DFT (PBEsol) run on MgRh2Si (#225) finished: volume = 13.1 Å³/atom